Calculated properties

Task: estimate the WC result for PtSi4 (Ccce) (at 2.5 GPa).
Answer: DOS within ~0.2 eV of EF 0.114 states/eV per atom